{"formula": "CsPuCO₅", "sg": "P6₃/mmc", "xc": "HISS", "magnetic moment [μB/atom]": 0.38}